## monoclinic ZrO2 (P21/c), Si on Zr's site next to Sr on Zr's site, charge -1, spin 1/2, about C1 symmetry, nucleus: Zr with 7 O at 2.07 to 2.28 Å, 2.17 Å from the atom with the most spin
DD-PBE0 on HSE06 geometries results
remark: this charge is never the stable one; the isotropic part is numerically unsure by about 3 MHz; the isotropic part lacks core polarization
isotropic ⁹¹Zr hyperfine coupling a: 6.06 MHz